With r2SCAN meta-GGA, we obtain for the (001) surface of Cu1 In2 Sb2 in P21/c (8.4 Å slab) a surface energy of 0.37 J/m2.
Calculations on the (11-20) surface of HgAsP in P3m1 (7.0 Å film) with mBEEF (remark: doubtful: it includes the strain energy of another functional's geometry) yield a surface energy of 0.29 J/m2.
With DFT (PBEsol), we obtain for the (100) surface of Al1 Ga2 N1 P2 in I-4m2 (3.6 Å slab) a surface energy of 0.68 J/m2.
Calculations on the (100) surface of Ga5 Hf1 Mg2 in I4/mmm (4.0 Å slab) with PET-OMAD-S (machine-learned potential) yield a surface energy of 0.99 J/m2.
Calculations on the (101) surface of C1 Sb2 Ti6 in Fm-3m (4.8 Å slab) with HSE06 hybrid DFT (remark: doubtful: it includes the strain energy of another functional's geometry) yield a surface energy of 1.45 J/m2.
With EAM (force field), we obtain for the (110) surface of Al4 Cu1 in I4/mmm (8.0 Å slab) a surface energy of 1.07 J/m2.
Calculations on the (100) surface of Ga1 Hf2 Zn2 in P4/mbm (6.4 Å slab) with SevenNet-l3i5 (machine-learned potential) yield a surface energy of 1.29 J/m2.
With r2SCAN+rVV10, we obtain for the (11-20) surface of Co4NiCu2 in R3m (3.7 Å film) (remark: doubtful: it includes the strain energy of another functional's geometry) a surface energy of 2.61 J/m2.
Calculations on the (001) surface of IrSbTe in P213 (12.8 Å film) with vdW-DF-cx (remark: doubtful: it includes the strain energy of another functional's geometry) yield a surface energy of 1.32 J/m2.
Calculations on the (10-10) surface of Co3 Si1 Ti2 in P63/mmc (12.4 Å slab) with MACE-MPA-0 (machine-learned potential) yield a surface energy of 2.55 J/m2.
With DFT-LDA, we obtain for the (11-20) surface of AlB2-type tantalum diboride (4.6 Å slab) (remark: doubtful: it includes the strain energy of another functional's geometry) a surface energy of 3.25 J/m2.
Calculations on the (110) surface of Hf1 Pd2 Zr3 in P4mm (9.3 Å slab) with DFT (PBEsol) yield a surface energy of 1.94 J/m2.
Calculations on the (11-20) surface of Co2 Cu1 Ni1 in R3m (6.2 Å slab) with EAM (force field) yield a surface energy of 2.07 J/m2.
Calculations on the (100) surface of Mg1 Pb6 S7 in C2/m (12.9 Å slab) with optB86b-vdW (remark: doubtful: it includes the strain energy of another functional's geometry) yield a surface energy of 0.45 J/m2.
With r2SCAN meta-GGA, we obtain for the (10-10) surface of Ge2 Hf1 Ni3 in P63/mmc (7.0 Å slab) a surface energy of 1.75 J/m2.
With r2SCAN meta-GGA, we obtain for the (010) surface of Rb2CaZn2Se4 in C2/m (8.2 Å film) a surface energy of 0.53 J/m2.
Calculations on the (0001) surface of Cs1 Mo3 S3 in P63/m (8.8 Å slab) with DFT (PBEsol) yield a surface energy of 0.99 J/m2.
Calculations on the (100) surface of Mg2YAu2 in I4/mmm (8.1 Å film) with DFT (PBEsol) yield a surface energy of 1.03 J/m2.
With HSE06 hybrid DFT, we obtain for the (10-10) surface of Al3 Ge2 Sc3 Zn1 in P-62m (11.7 Å slab) (remark: doubtful: it includes the strain energy of another functional's geometry) a surface energy of 1.18 J/m2.
With DFT (PBEsol), we obtain for the (10-10) surface of BaPt2In in P63/mmc (4.0 Å film) a surface energy of 1.08 J/m2.
With PET-OMat-S (machine-learned potential), we obtain for the (010) surface of La3PSe2 in C2/m (6.4 Å film) a surface energy of 1.14 J/m2.
Calculations on the (010) surface of Be1 S2 Zn1 in Cm (5.4 Å slab) with HISS (remark: doubtful: it includes the strain energy of another functional's geometry) yield a surface energy of 0.61 J/m2.
With r2SCAN+SOC, we obtain for the (110) surface of α-ZrSi in Pnma (9.9 Å film) a surface energy of 1.87 J/m2.
Calculations on the (001) surface of Ir1 Pt8 in I4/mmm (7.8 Å slab) with optPBE-vdW (remark: doubtful: it includes the strain energy of another functional's geometry) yield a surface energy of 1.98 J/m2.
Calculations on the (10-10) surface of Co3 Ga1 Ti2 in P-3m1 (7.1 Å slab) with r2SCAN+rVV10 (remark: doubtful: it includes the strain energy of another functional's geometry) yield a surface energy of 2.92 J/m2.
With DFT (PBEsol), we obtain for the (010) surface of AgCdInSe3 in Cm (6.4 Å film) a surface energy of 0.35 J/m2.
With r2SCAN+SOC, we obtain for the (110) surface of Ca2 Y1 Zn3 in P4/mmm (7.6 Å slab) (remark: doubtful: it includes the strain energy of another functional's geometry) a surface energy of 0.90 J/m2.
With r2SCAN+SOC, we obtain for the (11-20) surface of Hf4InGaN2 in P-6m2 (8.0 Å film) (remark: doubtful: it includes the strain energy of another functional's geometry) a surface energy of 1.95 J/m2.
With r2SCAN+D3(BJ), we obtain for the (11-20) surface of LiNbO3-type MgTiO3 in R3c (7.6 Å film) a surface energy of 1.82 J/m2.
With SevenNet-l3i5 (machine-learned potential), we obtain for the (001) surface of Ga2 Hf2 Pt1 in C2/m (8.6 Å slab) a surface energy of 1.34 J/m2.
Calculations on the (11-20) surface of As2 Au1 Cs5 in R-3m (9.2 Å slab) with DFT (PBEsol) yield a surface energy of 0.29 J/m2.
With r2SCAN meta-GGA, we obtain for the (100) surface of Ge2 Ir1 La1 Si1 in I4mm (6.6 Å slab) a surface energy of 1.14 J/m2.